Calculations on IrPt2Ni5Si4 in P3m1 with DFT (PBE) yield a heat of formation of -0.48 eV atom⁻¹.
Calculations on the (110) surface of Al2Cu in Immm (6.8 Å film) with DFT (PBE) yield a density of states within about 0.2 eV of the Fermi energy of 0.386 states/eV per atom.
Calculations on MoCrB4 in R-3m with SevenNet-l3i5 (machine-learned potential) yield a bulk modulus of 284 GPa.
With DFT (PBE), we obtain for the (100) surface of IrSnO4 in Cmmm (13.3 Å film) a γ_surf of 1.38 J/m2.
Calculations on a neutral Si-on-Ni antisite in PtPd3Ni2Si3 in Amm2 (36-atom cell) with DFT (PBEsol) yield a density of states within about 0.4 eV of the Fermi energy of 0.238 states/eV per atom.
Calculations on BiSbO2Br2 in Imma with r2SCAN+D4 yield a heat of formation of -1.33 eV atom⁻¹.
Calculations on the neutral H interstitial (H_i) in WMoSe2Te2 in P3m1 (24-atom supercell, elemental reference states) with DFT (PBE) (remark: doubtful: it includes the strain energy of another functional's geometry) yield an energy of formation of 0.84 eV.
With PBE+D3(BJ), we obtain for a substitutional Sb impurity at the S site (SbS) (site 1 of 4) in ordered W0.75Mo0.25S2 in Pmm2 (on 1 of 16 sublattice sites) a substitution energy of 2.82 eV.
With EAM (force field), we obtain for the (110) facet of Ru in Fm-3m (5.4-Å-thick slab) a γ_surf of 2.91 J/m2.
Calculations on NbW3S3Se4Te in Cm with r2SCAN+rVV10 (remark: doubtful: it includes the strain energy of another functional's geometry) yield a heat of formation of -0.74 eV atom⁻¹.
Calculations on BiSbSeTe2 in C2/m with PET-OMat-S+D3(BJ) (machine-learned potential) (remark: without LO-TO splitting) yield a highest-frequency Γ mode without LO–TO splitting of 166 1/cm.
With DFT (r2SCAN), we obtain for the (100) facet of TiW3 in C2/m (8.9-Å-thick slab) a mean distance to the closest neighbouring atom of 2.679 Å, a film thickness (nucleus to nucleus) of 6.669 Å and a shortest nearest-neighbor distance of 2.656 Å.
Calculations on B substituting for C (site 3 of 3) in Hf6C5 in C2/m (1 in 15) with DFT (PBEsol) yield a density of states within about 0.4 eV of the Fermi energy of 0.233 states/eV per atom.
With DFT (PBEsol), we obtain for a (110)-cut slab of AlP (around 10 angstroms thick, outermost phosphorus swapped out for antimony) a density of states within about 0.2 eV of the Fermi energy of 0.101 states/eV per atom.
Calculations on Cd2YZn5O8 in P1 (two widely spaced dopants) with DFT (LDA) (remark: doubtful: it includes the strain energy of another functional's geometry) yield a pair interaction energy (negative = attractive) of 0.915 eV.
Calculations on a substitutional Nb impurity at the Zr site (NbZr) in ZrP2 in Pnma (on 1 of 8 sublattice sites) with PET-OMat-S (machine-learned potential) yield a substitution energy of 1.38 eV.
Calculations on ordered Na1.5Li0.5S3 in Cm with DFT (PBEsol) yield a mean atomic volume of 20.1 A^3/atom.
With DFT (LDA), we obtain for a substitutional Ga impurity at the Zn site (GaZn) (site 3 of 3) in ordered Mg0.5Zn0.5O in P3m1 (11.1% Ga-doped) a lattice parameter along the a axis of 3.231 Å, a lattice parameter c of 15.35 Å, a ⟨d⟩ from the doped site to its 4 NNs of 1.878 Å and a ΔV/V (per-atom volumes) of 0.832 %.
Calculations on the (010) facet of Ta2O5 in Pmmn (6.5-Å-thick slab) with DFT (PBEsol) yield an ionization potential of 5.64 eV.
With DFT (PBEsol), we obtain for the (11-20) surface of SnGe2SeTe2 in P3m1 (8.4 Å film) a mean distance to the closest neighbouring atom of 2.718 Å, a film thickness (nucleus to nucleus) of 6.633 Å and a shortest nearest-neighbor distance of 2.580 Å.
Calculations on the (100) facet of InGa2Sb3 in I-4m2 (4.4-Å-thick slab) with PBEsol+D3 yield an ionization potential of 4.61 eV.
With DFT (LDA), we obtain for the (010) facet of Ga3PAs2 in Imm2 (18.0-Å-thick slab) an E_vac − E_CBM of 4.22 eV.
Calculations on an ultrathin sheet of HfSSe in C2/m (2 layers thick) with PBE+D3(BJ) yield an ionization potential of 5.67 eV.
Calculations on a substitutional Y impurity at the Zr site (YZr) (site 2 of 2) in ZrO2 in C2/m (25% Y-doped) with DFT (PBE) yield a net μ_spin per cell of 1 Bohr magnetons and a highest spin magnetic moment among all atomic sites of 0.226 Bohr magnetons.